r²SCAN+rVV10 run on Mg2Cd2ZnSe5 in Imm2, orthorhombic finished: atomic volume = 26.2 Å3/atom
RPA@r²SCAN run on TeAsCl in P3m1, trigonal finished: heat of formation = -0.34 eV per atom
DFT-PBEsol run on BaRhGa3 in I4mm, tetragonal (remark: without LO-TO splitting) finished: maximum zone-center phonon frequency (no LO-TO splitting) = 198 cm-1
TM run on B4N2PAs in R3m, rhombohedral (remark: doubtful: it includes the strain energy of another functional's geometry) finished: heat of formation = -0.12 eV per atom
DFT (LDA) run on YTi2Rh3 in P4/mmm, tetragonal finished: heat of formation = -0.77 eV per atom
DFT-HSE06 run on TiZnSi in Cmcm finished: heat of formation = -0.37 eV per atom
DD-RSH-CAM run on Li2MgCdAs2 in P-4m2, tetragonal finished: calculated band gap = 1.69 eV
PET-OMat-S (machine-learned potential) run on wurtzite ZnSe in P63mc, +2% biaxial strain in the (11-20) plane finished: strain-induced change in total energy = 6.109 meV/atom, half-trace of the in-plane stress tensor (compression negative) = 2.069 GPa